First-principles data

[LDA] Mg6CdZnSe8 (Cmmm), +1% (100) biaxial strain: largest Zn–ligand distance in the first coordination shell = 2.719 Å, out-of-plane strain normal to (100) = -0.599 %
[GGA-PBEsol] MgHg3ZnTe5 (Imm2), -1.5% (100) biaxial strain: largest Zn–ligand distance in the first coordination shell = 2.664 Å, out-of-plane strain normal to (100) = 1.399 %
[GGA-PBEsol] Cd2ZnS2Se (Imm2), uniaxial strain ∥ [100]: +1%: largest Zn–ligand distance in the first coordination shell = 2.462 Å, ⟨ε⊥⟩ = -0.342 %
[GGA-PBE] SrCaNi5Zn5 (Cmm2): largest Zn–ligand distance in the first coordination shell = 2.660 Å
[r²SCAN] ZnPtO3 (Cmcm), at 6 GPa: largest Zn–ligand distance in the first coordination shell = 2.025 Å, relative volume variation = -3.196 %
[GGA-PBEsol] Mg6ZnO7 (C2/m), +1% (100) biaxial strain: largest Zn–ligand distance in the first coordination shell = 2.150 Å, out-of-plane strain normal to (100) = -0.450 %
[GGA-PBE] ordered Cd0.25Zn0.75Te (Amm2), uniaxial strain ∥ [001]: +1.6%: largest Zn–ligand distance in the first coordination shell = 2.718 Å, ⟨ε⊥⟩ = -0.564 %
[GGA-PBEsol] ZnC2Se2 (Pc), +2.4% (010) biaxial strain: largest Zn–ligand distance in the first coordination shell = 2.547 Å, out-of-plane strain normal to (010) = -1.630 %
[GGA-PBEsol] Au7Zn (P2/m), uniaxial strain ∥ [010]: -0.75%: largest Zn–ligand distance in the first coordination shell = 2.898 Å, ⟨ε⊥⟩ = 0.318 %
[GGA-PBEsol] Ni5AuZn6 (Pmmm), +2% biaxial strain in the (100) plane: largest Zn–ligand distance in the first coordination shell = 2.950 Å, out-of-plane strain normal to (100) = -3.047 %
[GGA-PBE] CdZn3S2Se2 (Cmm2), +2.4% (100) biaxial strain: largest Zn–ligand distance in the first coordination shell = 2.514 Å, out-of-plane strain normal to (100) = -1.729 %
[GGA-PBEsol] CdZnSSe (Pmm2), uniaxial strain ∥ [010]: +1.2%: largest Zn–ligand distance in the first coordination shell = 2.451 Å, ⟨ε⊥⟩ = -0.394 %
[GGA-PBE] ZnAl6SiN8 (Pm), +0.75% (010) biaxial strain: largest Zn–ligand distance in the first coordination shell = 2.087 Å, out-of-plane strain normal to (010) = -0.455 %
[GGA-PBEsol] HgZnPI (Pmm2): largest Zn–ligand distance in the first coordination shell = 2.320 Å
[r²SCAN] ordered Cd0.1Zn0.9 (Amm2), -0.75% (001) biaxial strain: largest Zn–ligand distance in the first coordination shell = 3.215 Å, out-of-plane strain normal to (001) = 1.241 %
[GGA-PBEsol] CdZn2O3 (Cm), uniaxial strain ∥ [100]: -1.5%: largest Zn–ligand distance in the first coordination shell = 2.011 Å, ⟨ε⊥⟩ = 0.536 %